DFT results

At the collision-limit rate theory on ωB97M-V//ωB97X-D3(BJ) level, the gas-phase ligand exchange ZrH2Cl2 + BH3 → ZrH3Cl + BH2Cl (remark: not checked against measurements; no saddle was found, and the real rate may be far lower; the pair may be trapped as a complex) shows a log10 P_rxn per collision (upper limit, 100 °C, high-P limit) of -16.2, a log10 P_rxn per collision (upper limit, 200 °C, high-P limit) of -12.7, a log10 P_rxn per collision (upper limit, 300 °C, high-P limit) of -10.4 and a log10 P_rxn per collision (upper limit, 400 °C, high-P limit) of -8.8. According to collision-limit rate theory on ωB97M-V//ωB97X-D3(BJ), the gas-phase protolysis Al(CH3)2Cl + (CH3)3CNH2 → Al((CH3)3CNH)(CH3)2 + HCl (remark: this method missed its lab check on rates; no saddle was found, and the real rate may be far lower) has a log10 P_rxn per collision (upper limit, 100 °C, high-P limit) of -12.4, a log10 P_rxn per collision (upper limit, 200 °C, high-P limit) of -10.2, a log10 P_rxn per collision (upper limit, 300 °C, high-P limit) of -8.7 and a log10 P_rxn per collision (upper limit, 400 °C, high-P limit) of -7.7.